| formula | space group | system | functional | remark | energy of substitution [eV] |
|---|---|---|---|---|---|
| AlS$_3$Y$_4$ | Cmmm | P substitutional on S (site 2 of 2), 1 of 12 replaced | r2SCAN | - | 0.78 |
| IrLa$_2$O$_2$P$_2$Rh | P-4m2 | Mo substitutional on Rh, 1 of 4 replaced | PBEsol | - | -0.43 |
| laitakarite (Bi$_4$Se$_3$) | - | C substitutional on Se (3-fold site), 1 of 12 replaced | r2SCAN+D3(BJ) | - | 4.66 |
| In$_3$Rh$_2$Sc$_3$ | P-62m | Ru substitutional on Rh, 1 of 6 replaced | r2SCAN+SOC | - | 1.10 |
| Ta4MoS3Se7 | Cm | N substituting for S (site 1 of 3), 1 in 9 | rVV10 | doubtful: the cell isn't fully relaxed | 1.61 |
| C$_2$HfSb$_2$Sc$_3$ | P3m1 | Zr substitutional on Sc (site 2 of 3), 1 of 12 replaced | LDA | doubtful: it includes the strain energy of another functional's geometry | -0.18 |
| Al$_2$Co$_4$NbTi | P-4m2 | Ag substitutional on Ti, 1 of 4 replaced | SevenNet-0 (machine-learned potential) | - | 1.66 |
| Ba2BiTaO6 | C2/m | As substituting for Bi, 1 in 4 | r2SCAN | - | -0.21 |
| CSi | P3m1 | Re substitutional on Si (site 1 of 5), 1 of 20 replaced | AM05 | doubtful: it includes the strain energy of another functional's geometry | 4.69 |
| O$_3$Te | - | Cl substitutional on O in a sheet, 1 of 24 replaced | r2SCAN+D3(BJ) | - | 1.99 |
| HfS$_2$Se$_2$Sn | C2/m | Cl substitutional on S (next to 3 Sn), 1 of 8 replaced | MACE-MPA-0+D3(BJ) (machine-learned potential) | - | -0.69 |
| M'-type O$_4$TaY | - | Ag substitutional on Ta, 1 of 4 replaced | LDA | doubtful: it includes the strain energy of another functional's geometry | 13.42 |